- saddle point for F migration into the Al/Ir-terminated (110) surface of IrAl, adsorbed fluorine at 5.9 atoms per nm² (3 per cell), only the most loosely bound atom going subsurface, between its most favorable sites on the surface and at most 2.15 Å below it: rev-vdW-DF2 (remark: a whole plane shifted sideways, so it may depend on the slab's size; the saddle leads to a state with another adatom moved) lower transverse-mode frequency of fluorine in the rigid-lattice approximation 361 cm-1, wavenumber ν̃ of the higher of two localised F modes across the path in a static lattice 405 cm-1
- ruthenium in P63/mmc, ordered substitutional alloy with Te occupying 1/16 of the Ru sites, neutral Ru15Te supercell, space group P-6m2, uniaxial tension along [0001], all other stress components relaxed: r²SCAN (remark: run without spin, though a magnetic state lies lower at the highest stress) ε_trans (⊥ load, ⊥ [2-1-10]) at ε_axial = +1% -0.2 %, ε_trans (⊥ load, ⊥ [2-1-10]) at ε_axial = +2.5% -0.6 %, ε_trans (⊥ load, ⊥ [2-1-10]) at ε_axial = +5% -1.0 %, ε_trans (⊥ load, ⊥ [2-1-10]) at ε_axial = +7.5% -1.5 %, ε_trans (⊥ load, ⊥ [2-1-10]) at ε_axial = +8.8% -1.6 %, ε_trans (⊥ load, ⊥ [2-1-10]) at ε_axial = +10% -1.8 %
- rutile GeO2 in P42/mnm, Cu on Ge's site, charge 0, spin 3/2, about Cs symmetry, nucleus: O with 2 Ge at 1.97 to 2.02 Å and 1 Cu at 1.98 Å, 1.98 Å from the atom with the most spin: HSE p-orbital spin population in the atom's PAW sphere 0.755 electrons
- α-quartz SiO2(0001) slab terminated with 9.7 fluorine atoms per nm², etch step (*O)SiF3 + CF4(g) → *OCF3 + SiF4(g) (CF4 breaking the last Si-O back bond; once the site has reacted with 1 HF), 1.44 nm² surface cell: r²SCAN+rVV10 Si-F distance at the transition state (a bond that the reaction forms) 1.65 Å, O-C distance at the transition state (a bond that the reaction forms) 2.38 Å, fluorine–carbon separation in the transition state for the bond that breaks 2.54 Å, silicon–oxygen separation in the transition state for the bond that breaks 1.79 Å
- an extra Zr atom in amorphous HfO2, Fermi level at mid-gap: HSE06 on r²SCAN geometries (remark: not checked against measurements; a learned potential made the glass) lowest-energy charge state 4 e
- Si(NH2)3-NH2 + H2O reaction in aqueous solution (Si–N cleavage, silicon nitride cluster model), 1 extra explicit H2O, pure water, associative mechanism: DLPNO-CCSD(T)/CBS//B3LYP-D4 plus ωB97M-V/SMD solvation (remark: this method missed its lab check; in ωB97M-V/SMD it lies below a neighboring minimum, so is no barrier from that side) ΔG of TS2 vs. separated reactants (Si–N cleavage, 25 °C) 4.7 kJ/mol
- amorphous oxide with a metal composition of In:Ga:Zn = 2:1:2, O atom (bonded to 3 In and 1 Ga at 2.00 to 2.40 Å), undefected host, quenched structure no. 7: LAK on r²SCAN geometries (remark: such values missed their lab check; a learned potential made the glass) oxygen-17 quadrupolar coupling C_Q 2.05 MHz
- CHCCHCHO adsorbed on Rh(100): RPBE//rev-vdW-DF2 (remark: the same calculation in rev-vdW-DF2 missed its lab check) energy of formation from CH4(g), H2O(g) and H2(g) 5.43 eV